Calculated properties

Q: What does r2SCAN+SOC give for the (10-10) surface of Ga5AlN3As3 (P31m) (16.0 Å film)?
A: The vacuum work function is 4.35 eV.